According to DFT (r2SCAN), nickel occupying aluminum sites at a Σ7 (321)/[-111] symmetrical tilt boundary in RuAl with the CsCl structure (solute concentration per unit boundary area: 1.0 nm⁻²) has a minimum Ni-Ru distance of 2.49 Å, a minimum Ni-Al distance of 2.58 Å, a Bader partial charge on the Ni solute of -0.13 e and an extra boundary-normal displacement of the grains compared with the clean boundary (positive = expansion) of -0.05 Å.